First-principles data

| formula | system | functional | remark | lower-bound log₁₀ uptake-rate ratio, TiN(100)/SiO2, at 150 °C | lower-bound log₁₀ uptake-rate ratio, TiN(100)/SiO2, at 250 °C | lower-bound log₁₀ uptake-rate ratio, TiN(100)/SiO2, at 350 °C | upper-bound log10 uptake-rate ratio TiN(100)/SiO2 at 150 °C | upper-bound log10 uptake-rate ratio TiN(100)/SiO2 at 250 °C | upper-bound log10 uptake-rate ratio TiN(100)/SiO2 at 350 °C |
|---|---|---|---|---|---|---|---|---|---|
| TiN(100) (bare) versus OH-terminated a-SiO2 at 4.1 per nm² | initial uptake of tricarbonyl(trimethylenemethane)ruthenium after the inhibitor hexafluoroacetylacetone (enol) (100 Pa; a layer with a one-molecule gap in each cell wherever it stays), precursor partial pressure 10 Pa | transition-state theory on r2SCAN+rVV10 (no better than guessing on published processes) | this method missed its lab check on sticking probabilities; first steps on ideal surfaces, not a film's selectivity; one patch of a glass that a learned potential made; the limits are for a further step that takes 1 s or no time; the reference surface relaxed to a lower form; the slab has a lower form; this approach missed its lab check on selectivity; uptake on TiN(100) is rough | -13.5 | -13.2 | -13.0 | -5.8 | -3.4 | -0.9 |